Calculated properties

r²SCAN run on Ta at the Σ5 (310)[001] symmetric tilt grain boundary in bcc W, substituting for W, 1.26 solute atoms per nm² finished: shortest Ta-W distance = 2.71 Å, Bader charge of the Ta solute = 0.82 e, expansion normal to the boundary, relative to the clean one = 0.02 Å